Calculated properties

cubic FHfN (#216) was studied in PET-MAD-S 1.6+D3(BJ) (machine-learned potential), where its isotropic aggregate VP equals 5.696 km/s, its speed of sound (shear waves, polycrystal) equals 2.756 km/s and its Debye temperature from elastic constants equals 411.9 K.

Within PBEsol, monoclinic LaYLu2O6 (lanthanum yttrium lutetium oxide) (#6) (+2% axial strain in the [100] direction) is found to have an electron band mass of 0.57 m0.